Calculations on ZnGaPO (P21) with r2SCAN+rVV10 yield a formation energy of -0.99 eV atom⁻¹.
Calculations on Co3(BO3)2 (Pnnm) with r2SCAN+U yield a crystallographic density Dx of 4.66 g cm⁻³ and a formation energy ΔEcp relative to the most competing phases of 8 meV/atom.
With r²SCAN, we obtain for rhombohedral Al2ZrN3 (R3m) a magnetic moment per atom of 0.00 μB per atom.
Calculations on Ti6MnGe (P-4) with r²SCAN yield a V/N of 16.5 Å3/atom.
With HSE06, we obtain for monoclinic Co3O2F4 (P21) a calculated bandgap energy of 2.21 eV.
Calculations on orthorhombic Mn2N3 (Pbca) with r²SCAN yield a magnetic moment per atom of 0.00 μB per atom.
With r²SCAN, we obtain for orthorhombic ScB (Pnma) a formation energy of -0.57 eV atom⁻¹.
With r²SCAN, we obtain for hexagonal MoRh8 (P-6m2) an Allen-Dynes logarithmic average frequency ωln calculated with the r2SCAN functional of 20.5 meV, a clean-limit London penetration depth (r2SCAN) of 51 nm, a ξ0 (clean limit, r2SCAN) of 326 nm and a r2SCAN product λ⟨ω²⟩ of EPC constant and mean square phonon frequency of 215 meV².
Calculations on monoclinic SnV2O5 (P21/c) with r2SCAN+U+rVV10 yield a crystallographic density Dx of 5.81 g cm⁻³ and a formation energy ΔEcp relative to the most competing phases of 33 meV/atom.
Calculations on trigonal Sc2MgFeRh2 (P-3m1) with PBEsol yield a modulus of elasticity in shear of 52 GPa and a Young's modulus E of 137 GPa.
With r²SCAN, we obtain for orthorhombic V2PdAu2 (Immm) a calculated bandgap energy of 0.00 eV.
With r2SCAN+U, we obtain for trigonal La3Cu2InO9 (P-3c1) a V/N of 12.4 Å3/atom.
Calculations on Ba4Sb2O9 (P21/c) with r²SCAN yield a modulus of elasticity in shear of 26 GPa and a Young's modulus E of 70 GPa.
With r2SCAN+U, we obtain for orthorhombic FeScMoO4 (Imma) a formation energy of -2.50 eV atom⁻¹.
With r²SCAN, we obtain for orthorhombic Co3B2 (Pmn21) a calculated bandgap energy of 0.00 eV.
Calculations on rhombohedral FeB4N4 (R-3m) with r²SCAN yield a crystallographic density Dx of 4.27 g cm⁻³, a formation energy ΔEcp relative to the most competing phases of 203 meV/atom, an atomisation energy per atom of 6.42 eV atom⁻¹ and a total density of states (TDOS) at EF of 0.13 per eV per atom.
With r2SCAN+rVV10, we obtain for trigonal GaHfSbO6 (P321) a formation energy of -2.48 eV atom⁻¹.
With r²SCAN, we obtain for tetragonal CsMn8GaGeSe4 (P4/mmm) a bulk elastic modulus of 22 GPa.
With r2SCAN+rVV10, we obtain for the (010) surface of Mo5O14F2 (Cm) a surface energy of 0.22 J/m².
Calculations on KNa2P (Fm-3m) with HSE06, on LAK's cells yield a HSE06 hydrostatic gap deformation potential ∂Eg/∂ln V of -5.74 eV and a pressure coefficient of the HSE06 band gap of 190.5 meV per GPa.
Calculations on orthorhombic MoNi2Cu (Pmmn) with r²SCAN yield a V/N of 11.9 Å3/atom.
Calculations on tetragonal La2CoN2 (I4/mmm) with r²SCAN yield a formation energy of -1.17 eV atom⁻¹.
Calculations on orthorhombic CsTiF3 (Cmcm) with r²SCAN yield a formation energy of -3.10 eV atom⁻¹.
With r2SCAN+rVV10, we obtain for half-Heusler LiInSn a crystallographic density Dx of 5.32 g cm⁻³, a formation energy ΔEcp relative to the most competing phases of -42 meV/atom, an atomisation energy per atom of 2.86 eV atom⁻¹ and a total density of states (TDOS) at EF of 0.02 per eV per atom.